Simulation summary

formula, symmetry, theory, volume [Å³ per atom]
Au3Ag2BiIn2, Fmmm, PET-OMat-S (machine-learned potential), 21